DFT results

amorphous HfF4, top Hf atom (originally bonded to 6 F) carrying 1 Cl (the surface has 1 F fewer), 1.39 nm² cell by r2SCAN+rVV10 (remark: one site of one small amorphous model) -> Bader charge of the Hf atom 2.80 e, outward displacement of the Hf atom 0.00 Å, length of the Hf atom's shortest bond to the surface 2.06 Å, number of the Hf atom's remaining bonds to the surface 4
chlorinated monoclinic HfO2(-111), with 9.2 Cl per nm², top Hf atom (originally bonded to 4 O and 3 Cl) carrying 1 Br (the surface has 1 Cl fewer), 1.31 nm² cell by r2SCAN+rVV10 (remark: includes the strain of a crowded layer) -> Bader charge of the Hf atom 2.46 e, outward displacement of the Hf atom 2.61 Å, length of the Hf atom's shortest bond to the surface 2.06 Å, number of the Hf atom's remaining bonds to the surface 4